At the r2SCAN+rVV10 level, pristine p(2×2)-reconstructed Si0.5Ge0.5(100) slab with tilted dimers after HF adsorption at 6.5 per nm² (1.23 nm² supercell) (remark: a rebuilt layer, which a real surface needn't reach; one random arrangement of the alloy) shows a number of broken back bonds in the cell of 7.

At the r2SCAN+rVV10 level, silicon (111) surface, initially bare with a (2×2) adatom and rest-atom structure, with 10.4 × 10¹⁴ Cl atoms/cm² adsorbed (1.53 nm² supercell) (remark: a rebuilt layer, which a real surface needn't reach) shows a number of broken back bonds in the cell of 10.

According to r2SCAN+rVV10, diamond(111), with one H on each top C atom, after adsorbing 1.1 HCl per nm² (0.88 nm² supercell) (remark: a rebuilt layer, which a real surface needn't reach) has a number of broken back bonds in the cell of 1.

At the r2SCAN+rVV10 level, initially bare hexagonal La2O3(0001), after adsorbing 11.6 HBr per nm² (1.20 nm² cell) (remark: a rebuilt layer, which a real surface needn't reach) shows a number of broken back bonds in the cell of 34.

According to r2SCAN+rVV10, W(110) with 10.6 Cl atoms per nm² coadsorbed with a pre-existing (2×1) half monolayer of O in three-fold hollow sites (1.13 nm² supercell) (remark: a rebuilt layer, which a real surface needn't reach) has a number of broken back bonds in the cell of 9.

According to r2SCAN+rVV10, initially unpassivated niobium (110) surface with sulfur adsorbed to an areal density of 6.5 atoms/nm² (0.92 nm² supercell) has a number of broken back bonds in the cell of 0.

According to r2SCAN+rVV10, initially clean monoclinic WO3(001) with 2.8 O per nm² each replaced by 2 Cl (1.08 nm² supercell) has a number of broken back bonds in the cell of 0.

According to r2SCAN+rVV10, initially bare ZrN(100), after adsorbing 1.2 F per nm² (0.84 nm² cell) has a number of broken back bonds in the cell of 0.

At the r2SCAN+rVV10 level, initially unpassivated gold (111) surface with chlorine adsorbed to an areal density of 4.6 atoms/nm² (0.87 nm² supercell) shows a number of broken back bonds in the cell of 0.

According to r2SCAN+rVV10, α-quartz SiO2(10-10) with 7.6 vicinal silanols per nm², after adsorbing 0.8 HF per nm² (1.31 nm² supercell) has a number of broken back bonds in the cell of 0.